TaSbO4 in Pnna, electrons | r2SCAN + SOC | highest power factor over relaxation time (300 K): 17 ×10¹⁰ W/(m K² s) | highest power factor over relaxation time (600 K): 35 ×10¹⁰ W/(m K² s) | highest power factor over relaxation time (900 K): 47 ×10¹⁰ W/(m K² s)
Li7NbO6 in R3, #146, hole transport | r2SCAN + SOC | highest power factor over relaxation time (300 K): 7.5 ×10¹⁰ W/(m K² s) | highest power factor over relaxation time (600 K): 17 ×10¹⁰ W/(m K² s) | highest power factor over relaxation time (900 K): 20 ×10¹⁰ W/(m K² s)